First-principles data

Cu2InAlS2Se2 (space group C2), (100) surface, 11.0 Å film; PBEsol; E_surf 0.84 J/m2
Ti6PtTe2 (space group P-62m), neutral Te vacancy, 27-atom cell; PBEsol; DOS within ~0.4 eV of EF 1.069 states/eV per atom
Y4CoAg (space group C2/c), (001) surface, 11.6 Å film; PBEsol; work function 2.95 eV
Cd6ZnHgS6Te2 (space group P1); SevenNet-l3i5 (machine-learned potential); K0 48 GPa
Hf6PtP2 (space group P-62m, #189); MACE-MPA-0 (machine-learned potential); minimum optical phonon frequency ω_min at the Γ point (imaginary modes negative) 49.00 cm-1
Ba2CdB2O6, (100) thin film, about 8 Å thick, with Ca for the outermost Ba; PBEsol; ionization potential (IP) 5.38 eV
Nb5CrCN5 (space group Pm, #6), substitutional Bi impurity at the Nb site (Bi_{Nb}) (site 5 of 5), 1 in 10; PBEsol (remark: not the ground state); energy of substitution 6.39 eV
magnesium methanide (111) (space group Fm-3m, #225), 12.5 Å film; HSE12s; computed minimum direct band gap 1.311 eV